Crystal & Space group & Case & Functional & Remark & Solute-vacancy binding energy (positive if they attract) [eV] \\
\hline
TiSi2 & Cmcm & K migration by the vacancy mechanism, on Si's site, paired with a vacancy of Si, axes a < c < b & optB86b-vdW on r2SCAN geometries & not checked against measurements & 1.65 \\
divanadium nitride (V$_{2}$N) & No. 162 & gallium diffusion via vacancies, on V's site, paired with a vacancy of V & RPBE on r2SCAN geometries & not checked against measurements & 0.45 \\
Ta$_{2}$AlC & No. 194 & cadmium diffusion via vacancies, on Al's site, paired with a vacancy of Al & RPBE on r2SCAN geometries & not checked against measurements & -0.02 \\
RuAl & Pm-3m & Nb migration by the vacancy mechanism, on Al's site, paired with a vacancy of Al & PBEsol on r2SCAN geometries & not checked against measurements; the vacancy wasn't relaxed in its final electronic state; in the lowest pair an atom of Ru has filled the Al vacancy and left its own site empty & -0.05 \\
Ti$_{2}$AlN & No. 194 & chromium diffusion via vacancies, on Al's site, paired with a vacancy of Al & r2SCAN meta-GGA & not checked against measurements & 0.01 \\
ScAl & No. 221 & sodium diffusion via vacancies, on Al's site, paired with a vacancy of Al & PBEsol on r2SCAN geometries & not checked against measurements & -0.04 \\
NbSi2 & P6222 & Sc migration by the vacancy mechanism, on Nb's site, paired with a vacancy of Nb & RPBE on r2SCAN geometries & not checked against measurements & 0.14 \\
TiTaN$_{2}$ & No. 141 & nitrogen-vacancy-assisted migration of nitrogen-site iron, an ordered alloy & PBEsol on r2SCAN geometries & not checked against measurements & 0.50 \\
niobium carbide (NbC) & No. 225 & lanthanum diffusion via vacancies, on Nb's site, paired with a vacancy of Nb & PBEsol on r2SCAN geometries & not checked against measurements; the ideal crystal is unstable in this method; may not be converged with the cell's size; the host rearranges differently round the pair and the lone vacancy; in the lowest pair an atom of C has filled the Nb vacancy and left its own site empty & 1.20 \\
titanium nitride (TiN) & No. 225 & bismuth diffusion via vacancies, on N's site, paired with a vacancy of N & PBEsol on r2SCAN geometries & not checked against measurements & 0.26 \\
dimolybdenum carbide (Mo$_{2}$C) & No. 60 & iridium diffusion via vacancies, on Mo's site, paired with a vacancy of Mo, axes a < c < b & optB86b-vdW on r2SCAN geometries & not checked against measurements & 0.44 \\
ruthenium monosilicide (RuSi) & No. 221 & sodium diffusion via vacancies, on Si's site, paired with a vacancy of Si & PBEsol on r2SCAN geometries & not checked against measurements; may not be converged with the cell's size & -0.40 \\